DFT results

beta-NaAlO2; r2SCAN; volume 12.2 A^3/atom